rMS-RPBEl predicts that SrCaMoAgO6 [Cm, no. 8] (remark: doubtful: it includes the strain energy of another functional's geometry) has a formation energy from the elements of -1.86 eV atom⁻¹. PET-OMat-S (machine-learned potential) gives Co4Al2SiGe3 [Cm] a formation energy from the elements of -0.35 eV atom⁻¹. rVV10 gives ZrSn3Se8 [P2/m, no. 10] a formation energy from the elements of -0.53 eV atom⁻¹. LDA gives Lu2GeTe [I-42d] (remark: doubtful: it includes the strain energy of another functional's geometry) a formation energy from the elements of -0.43 eV atom⁻¹. WC predicts that Li4Cd4TiAg [P4/m] (remark: doubtful: it includes the strain energy of another functional's geometry) has a formation energy from the elements of -0.07 eV atom⁻¹. HSE06 gives molybdenum triselenide (MoSe3) [Cmcm, no. 63] (remark: doubtful: it includes the strain energy of another functional's geometry) a formation energy from the elements of 0.00 eV atom⁻¹. SCAN gives Cu2HgSiS4 [I-42m] (remark: doubtful: it includes the strain energy of another functional's geometry) a formation energy from the elements of -0.51 eV atom⁻¹. LAK predicts that Ti3Pd3Si2Ge [P-6, no. 174] (remark: doubtful: it includes the strain energy of another functional's geometry) has a formation energy from the elements of -0.66 eV atom⁻¹.